{"compound": "LiYS2", "space_group": "R-3m", "method": "LDA", "calculated lowest direct band-gap energy E_dir [eV]": 2.820}
{"compound": "In2Ga3AlP6", "space_group": "P3m1, no. 156", "method": "HSE06", "calculated lowest direct band-gap energy E_dir [eV]": 1.650}
{"compound": "aluminum tetraoxycarbide", "space_group": "Cmc21, no. 36", "system": "+1% biaxial strain parallel to (001)", "method": "HSE06", "calculated lowest direct band-gap energy E_dir [eV]": 5.262}
{"compound": "CsRbHgTe", "space_group": "F-43m, no. 216", "method": "HSE06", "calculated lowest direct band-gap energy E_dir [eV]": 2.712, "median energy of optical transitions [eV]": 3.866}
{"compound": "LaO2", "space_group": "C2/m, no. 12", "method": "PBEsol", "calculated lowest direct band-gap energy E_dir [eV]": 3.587}
{"compound": "CdHfN2", "space_group": "R-3m, no. 166", "system": "(0001) in-plane biaxial strain of +1.6%, no out-of-plane cell relaxation", "method": "HSE06", "calculated lowest direct band-gap energy E_dir [eV]": 3.129, "energy difference ΔE with respect to the unstrained lattice [meV per atom]": 10.20, "average in-plane stress (tensile positive) [GPa]": 8.069}
{"compound": "orthorhombic lanthanum yttrium oxide", "system": "at p = 3 GPa", "method": "rev-vdW-DF2", "calculated lowest direct band-gap energy E_dir [eV]": 4.463}
{"compound": "Cs2PtCl2Br2", "space_group": "Pmm2, no. 25", "method": "rev-vdW-DF2", "calculated lowest direct band-gap energy E_dir [eV]": 1.591}